an M-phase (P21/c) ZrO2 (-111) film with 5 layers of metal ions and vacuum on both sides (with 3 H2O taken up on each face per 44 Å² cell) was studied in one-shot HSE06 on r²SCAN+rVV10 orbitals and geometries (remark: not checked against measurements; sensitive to the arrangement of H), where its Δ(E_vac − E_VBM) relative to the bare film (bulk VBM, mean of the two faces) equals -0.95 eV.
The band of the Si-O stretch of OH bonded to Si (mixed with the motion of the slab's own bonds; bend of OH bonded to Si; one mode per cell) at the reacting site before the step O-HfCl3* + NH3 → O-HfCl2(NH2)* + HCl (earlier: HfCl4 binds at O-H and loses Cl as HCl) on low-cristobalite SiO2(101) (single-silanol coverage: 4.9 nm⁻²) (1.6 nm² cell) was studied in rev-vdW-DF2, where its avg. bond length (stretching bonds) equals 1.633 angstrom.
NO_ads on molybdenum (110) was studied in detailed balance with unit sticking on rev-vdW-DF2 (remark: this method missed its lab check on binding energies), where its lg(k_des/s⁻¹) at T = 200 °C equals -23.5, its lg(k_des/s⁻¹) at T = 300 °C equals -16.5 and its lg(k_des/s⁻¹) at T = 400 °C equals -11.5.
the vapor-phase elimination of atomic H from PO2H to give PO2 was studied in B2GP-PLYP-D3(BJ)//ωB97X-D3(BJ) (remark: not checked against measurements), where its bond strength (BDE, 0 K) equals 3.34 eV.
Within hybrid DFT (HSE06), interstitial N in 4H-SiC (space group P63mc) (in its lowest form at each charge) (remark: not checked against measurements) is found to have a minimum eigenvalue of the elastic dipole tensor P(q = +1), electron chemical potential at the VBM (positive for a defect that expands the host) of 7.7 eV, an intermediate principal value of the elastic dipole tensor (positive = expansive) for charge state +1, Fermi level at the VBM of 9.7 eV and a largest principal elastic dipole component, q = +1, Fermi level referenced to and set at the VBM (positive sign for lattice dilation) of 27.6 eV.
splitting of chemisorbed CH2N into adsorbed CH2 and a nitrogen adatom on Al-terminated RuAl(100) was studied in optB88-vdW//rev-vdW-DF2 (remark: the same calculation in rev-vdW-DF2 missed its lab check), where its transition-state energy relative to the adsorbed reactant equals 1.69 eV.
the gas-phase reaction Sn(allyl)Cl3 → SnCl3 + allyl was studied in ωB97M(2)//PBE0-D3(BJ) (remark: not checked against measurements), where its bond dissociation enthalpy at 298 K equals 227.2 kJ/mol.
Within rev-vdW-DF2, the reaction Mo(C6H6)2* → Mo(cyclo[CCHCHCHCHCH])(C6H6)* + H* on Si-terminated hexagonal MoSi2(10-11) (remark: this method missed its lab check) is found to have a transition-state energy relative to the adsorbed reactant of 1.09 eV and a transition-state level on the energy profile, with the gas-phase reactant as zero of -0.14 eV.
A Ga atom (bonded to 4 O; 2.43 Å from the defect) at interstitial H (charge -1; as a hydroxyl; nearest metals Zn at 2.3 Å, Ga at 2.4 Å, Ga at 2.4 Å, In at 2.8 Å and In at 2.9 Å) in amorphous In-Ga-Zn oxide (In:Ga:Zn = 2:2:1) was studied in DFT (r2SCAN) (remark: not checked against measurements; a learned potential made the glass; it may ionize in a larger cell; metals trap two of the electrons, and in HSE06 such forms are almost never as stable as charge +1; without the cell's charged background, about 0.2 eV higher per unit of positive charge; with the core hole its sign may differ), where its Ga 1s XPS binding energy shift (initial-state approximation) referenced to the mean of all Ga sites in the defect-free film equals -0.07 eV and its Ga 1s binding energy shift in the initial-state approximation, relative to the same atom without the defect equals -0.42 eV.
Within RPBE//r²SCAN+rVV10, the reaction Hf(CF3COO)3* + CF3COOH(g) → Hf(CF3COO)4* + H* (on O) at a top Hf atom (originally bonded to 6 O) on uncovered monoclinic HfO2 (-111) (1.31 nm² cell) (remark: not checked against measurements; a state may be metastable) is found to have a ΔE_rxn for the ligand-uptake step of 0.46 eV.
Within r²SCAN+rVV10, AlMe3 adsorbed on hydroxylated monoclinic HfO2(-111), with 2.3 terminal OH, 2.3 bridging OH and 2.3 H2O per nm² (coverage 0.76 per nm², intact) (remark: a bond of the surface opens) is found to have a shortest interfacial Al-O bond, adsorbate Al to substrate O of 1.89 angstrom and a largest change in d(Al–C) from the free to the adsorbed molecule of 0.057 angstrom.
orthorhombic lutetium palladium silicide (LuPd2Si) (space group Pnma, orthorhombic) (r2SCAN structure, axes c < b < a) was studied in r²SCAN + spin-orbit coupling + Boltzmann transport with a constant relaxation time (remark: the same calculation in r2SCAN missed its lab check on Hall coefficients for a constant mean free path; so anisotropic that a polycrystal's value can lie far from the mean), where its low-field Hall coefficient R_0 for H ∥ a at T = 295 K equals -9.79 ×10⁻¹⁰ m³/C, its ordinary Hall coefficient R_0 at 295 K in a weak field parallel to b (negative for electron-like carriers) equals -5.10 ×10⁻¹⁰ m³/C, its normal Hall coefficient at 295 K in a weak magnetic field parallel to c (negative for n-type conduction) equals -4.65 ×10⁻¹⁰ m³/C and its orientation-averaged normal Hall coefficient at 295 K (low field, negative for n-type conduction) equals -6.51 ×10⁻¹⁰ m³/C.